H interstitial in an amorphous Ga-Sn mixed oxide (Ga:Sn = 1:1 by moles of metal) / HISS (remark: a learned potential made the glass; not checked against measurements) / standard deviation over sites of the transition level (+1/-1, counting only the hydride at -1): 0.25 eV
amorphous indium gallium zinc oxide with an atomic ratio of In:Ga:Zn = 1:2:1, O atom (bonded to 2 Ga and 1 Zn; 3.98 Å from the defect) at interstitial H (charge +1; as a hydroxyl; nearest metals Ga at 2.4 Å, Zn at 2.6 Å, Ga at 2.7 Å, Ga at 3.3 Å and In at 3.4 Å) / HSE06 on r2SCAN geometries (remark: such values missed their lab check; a learned potential made the glass) / quadrupole coupling C_Q of ¹⁷O: 5.45 MHz
clean In₂O₃(111) (bixbyite, space group Ia-3), O atom (bonded to H and C, and to In of the surface; donating an H bond to O) of intact adsorbed acetylacetone (enol), adsorption density 0.56 nm⁻² / HSE06 ΔSCF on r2SCAN+rVV10 geometries (remark: not checked against measurements; at best metastable, as a reacted form is lower) / core-level O 1s binding-energy shift (relative to O bonded to H and C in gaseous Hacac): -1.30 eV
interstitial O at the Σ5 (310)[001] symmetric tilt grain boundary in θ-CuAl2, solute coverage 2.2 atoms/nm² / r2SCAN + Landauer transport (remark: this method missed its lab check on pure metals' clean boundaries; may include another fault beside the boundary; may not be converged) / specific resistance added to the clean boundary's: 0.273 fΩ m² / specific resistance: 0.775 fΩ m² / mean electron reflection probability: 41.7 % / Landauer conductance per area: 0.5383 ×10¹⁵ S/m²
gas-phase dissociation BMe2(OPh) → BMe2 + OPh / ωB97M-V//ωB97X-D3(BJ) (remark: not checked against measurements) / bond dissociation energy at 0 K: 5.10 eV
p(2×2) asymmetric-dimer phase of clean Si₀.₅Ge₀.₅(100), Cl atom (bonded to Si of the surface) of reacted Si2Cl6 (split into Cl5Si2 (on Ge) and Cl (on Si)), adsorption density 0.82 nm⁻² / r2SCAN+rVV10 (remark: one random arrangement of the alloy; other products may be lower) / bond length Cl-Si (to the surface): 2.08 Å / height above the adsorbate-free surface's top heavy atom: 1.5 Å
hexagonal molybdenum phosphide (MoP) (space group P6̄m2, No. 187), In diffusion by exchange with a vacancy, occupying the P lattice site, associated with a missing P atom / r2SCAN (remark: not checked against measurements; activation energies built on it missed their lab check) / migration barrier (within the (001) plane): 1.93 eV / upper bound on the migration barrier (in all three dimensions): 4.38 eV / top of the highest hop in which the guest moves (above the lowest guest-vacancy pair): 1.93 eV
SiH₂I₂* → SiH₂I* + I* on the Si-terminated tetragonal MoSi₂(112) surface with 1.8 C₆H₆/nm² preadsorbed, cell cross-section 1.65 nm^2 / RPBE//rev-vdW-DF2 (remark: not checked against measurements; an adsorbed state may be short-lived) / reaction energy (each species adsorbed separately): -1.02 eV
baddeleyite-type hafnium oxide, In incorporated on the Hf sublattice next to Si incorporated on the Hf sublattice, charge -1, atom: Si with 4 O at 1.63 to 1.71 Å, part of the defect / r2SCAN / Bader charge of Si (ground state): 3.16 e
H interstitial in an amorphous In-W mixed oxide (In:W = 14:1 by moles of metal), N = 156 atoms, sample 4 / HISS (remark: a learned potential made the glass; the activation energy is too high, to judge by measurements on In-Ga-Zn oxides) / long-range migration barrier from the deepest site (charge +1): 1.19 eV
Si-H bond of Si(SiH₃)₂F-H, a model cluster for silicon, oxidized by aqueous peroxyacetic acid in the presence of HF, extra explicit H2O: 3, etchant: 1 M and preassociated, oxidation: multistep / PBE0-D3(BJ)/SMD//B3LYP-D4 (remark: this method missed its lab check; in ωB97M-V/SMD it lies below a neighboring minimum, so is no barrier from that side) / Gibbs energy of the first transition state relative to the separated reactants (Si-O forms and H transfer, 25 °C): 31.9 kJ/mol
TiO₂(101) (anatase, clean surface), Cl atom (bonded to Ta; 4.2 Å above the adsorbate-free surface's top heavy atom) of intact adsorbed TaCl5, adsorption density 0.86 nm⁻² / PBEsol ΔSCF on r2SCAN+rVV10 geometries (remark: not checked against measurements) / core-level Cl 2p3/2 binding-energy shift (relative to Cl bonded to Ta in gaseous TaCl5, a mean over 5 such atoms): -2.14 eV
H/β-Si₃N₄(101̄0) (9.1 adatoms per nm² on the initially bare surface), removal of one surface atom as NH3(g), 1.32 nm^2 surface supercell / r2SCAN+rVV10 (remark: not checked against measurements; a rebuilt layer, which a real surface needn't reach; an upper bound) / removal energy (at the easiest site found, with any ligands taken from the surface): 6.61 eV
gaseous SiH2Cl, name: chlorosilyl radical / binary-encounter-Bethe (BEB) theory on G0W0 levels//ωB97X-D3(BJ) (remark: not checked against measurements) / electron-impact ionization rate coefficient (Maxwellian electrons, kT = 2 eV): 2.5e-16 m³/s / electron-impact ionization rate coefficient (Maxwellian electrons, kT = 3 eV): 1.9e-15 m³/s / electron-impact ionization rate coefficient (Maxwellian electrons, kT = 5 eV): 1.2e-14 m³/s / electron-impact ionization rate coefficient (Maxwellian electrons, kT = 10 eV): 6e-14 m³/s
bare Cu(111), C atom (bonded to 3 H and C) of intact adsorbed C2H5, coverage 1.14 per nm² / RPBE ΔSCF on r2SCAN+rVV10 geometries / core-level C 1s binding energy (from the Fermi level, calibrated to one measured line): 284.43 eV
cubic tungsten (W) (space group Pm3̄n, No. 223), A15-type structure, tensile axis [110], uniaxial stress state / r2SCAN / distance between the W-W neighbours that the load stretches most (at 12.5% tensile strain): 3.133 Å / distance between the W-W neighbours that the load stretches most (at 15% tensile strain): 3.187 Å
InGaZnO₄ (R3m) with [B_In] = 7.7×10²⁰ cm⁻³ (6.25% of all In sites), Ga and Zn on distinct layers, neutral supercell dopants, host r2SCAN lattice constants, 3m site symmetry, SOC neglected / TASK on r2SCAN geometries (remark: not checked against measurements; another form is close in energy, and other methods may prefer it) / band velocity relative to the undoped band's (corrected for the array's band folding, conduction band, at the level that one electron per dopant would reach): 0.97 / spectral weight kept by the unfolded band (conduction band, at the level that one electron per dopant would reach): 95 % / share of the band on B (conduction band, at the level that one electron per dopant would reach): 0.4 % / share of the band on the replaced atom before doping (conduction band, at the level that one electron per dopant would reach): 1.7 %
amorphous In-Ga-Zn oxide (In:Ga:Zn = 2:1:2), O atom (bonded to 3 In and 1 Zn; 3.87 Å from the defect) at an O vacancy holding one H (charge -1; as H on metal; the missing O was bonded to 3 In and 1 Zn; nearest metals In at 1.8 Å, In at 2.2 Å, Zn at 2.2 Å, In at 2.3 Å and Zn at 3.7 Å) / r2SCAN (remark: such values missed their lab check; a learned potential made the glass; it may ionize in a larger cell; metals trap two of the electrons, and in HSE06 such forms are almost never as stable as charge +1; the sign means little, as η is near 1) / quadrupole coupling C_Q of ¹⁷O: -2.06 MHz / field-gradient asymmetry η: 0.99
ruthenium (Ru) (space group P6₃/mmc, No. 194), ordered Be-for-Ru substitution (1 per 16 Ru sites), charge-neutral Ru₁₅Be cell with P6̄m2 symmetry, under [0001] uniaxial tensile stress, remaining stresses zero / r2SCAN (remark: run without spin, though a magnetic state lies lower at the highest stress) / transverse strain (along [2-1-10], at 15% tensile strain): -2.9 % / transverse strain (along [2-1-10], at 17.5% tensile strain): -3.3 %
the reaction Al(iPr-amd)(C2H5)* → Al(iPr-amd)* + C2H5* on Al/Cu-terminated η2-CuAl(001) (axes b < c < a), iPr-amd: N,N'-diisopropylacetamidinate / harmonic transition-state theory on rev-vdW-DF2 (remark: this method missed its lab check on barriers) / log10 of the forward rate constant in s⁻¹ (200 °C): 4.5 / log10 of the forward rate constant in s⁻¹ (300 °C): 6.6 / log10 of the forward rate constant in s⁻¹ (400 °C): 8.0 / log10 of the backward rate constant in s⁻¹ (300 °C, per site at unit coverages): 9.4
a-InGaO (In:Ga = 1:5), Ga atom (bonded to 5 O at 1.85 to 2.12 Å), defect-free quenched configuration #3 / r2SCAN (remark: such values missed their lab check; a learned potential made the glass; the sign means little, as η is near 1) / quadrupole coupling C_Q of ⁷¹Ga: 16.3 MHz / field-gradient asymmetry η: 0.94
amorphous InGaZnO4, reaction Zn-O + NH3 → Zn-NH2 + H-O of one molecule with one Zn-O bond, at one 1.97 Å bond picked as typical, with the attacked Zn bonded to 5 O, and the leaving O to 1 Zn and 3 In at angles of 92°, 115° and 139° to the bond, with the molecule beside it, before it reacts / r2SCAN+rVV10 (remark: a learned potential made the glass; other bonds change too) / Bader charge of the attacked Zn: 1.33 e / Bader charge of the leaving O: -1.27 e / Bader charge of the molecule's N: -1.37 e / Bader charge of the transferred H: 0.46 e
α-alumina, interstitial Co, charge +1, spin 1, about S6 symmetry, nucleus: O with 4 Al at 1.85 to 1.98 Å, 4.64 Å from the atom with the most spin, mean of 6 alike / r2SCAN on HSE06 geometries (remark: in a test radical the isotropic part was over 25% off the all-electron value) / isotropic ¹⁷O hyperfine coupling a: -0.84 MHz / axial ¹⁷O hyperfine coupling b (A∥ = a + 2b): -0.19 MHz
2H-WSe2 (P63/mmc) with Br on 2.08% of the Se sites (6.7×10²⁰ cm⁻³), bulk layered crystal, periodic array of neutral dopants, at the undoped r2SCAN+rVV10 lattice, no spin-orbit coupling / HSE06 on r2SCAN+rVV10 geometries (remark: not checked against measurements; its carriers are neither clearly free nor bound) / band velocity relative to the undoped band's (corrected for the array's band folding, conduction band, at the level that one electron per dopant would reach): 0.95 / spectral weight kept by the unfolded band (conduction band, at the level that one electron per dopant would reach): 83 % / share of the band on Br (conduction band, at the level that one electron per dopant would reach): 2.3 % / share of the band on the replaced atom before doping (conduction band, at the level that one electron per dopant would reach): 0.5 %